Crystal	Case	Theory	Remark	Result
antipolar orthorhombic (Pbca) Hf0.5Zr0.5O2 with Gd on 6.25% of the cation sites and compensating vacancies on 1.56% of the O sites	clamped to the polar phase's (001) plane at 0% biaxial strain, in its own lowest orientation, one quasi-random Hf15Zr15Gd2O63 cell	r²SCAN+rVV10	-	effective coordination of O atoms 3.4; mean O bond length 2.146 Å
HfO$_{2}$, orthorhombic Pbca, antipolar, V_O site fraction 1.56%, uncompensated	constrained to polar-phase (111) (ε$_{biaxial}$ = 0%), own most stable orientation, Hf$_{32}$O$_{63}$ per cell	DFT-LDA	not checked against measurements	calculated VBM–CBM gap (counting any defect levels) 1.60 eV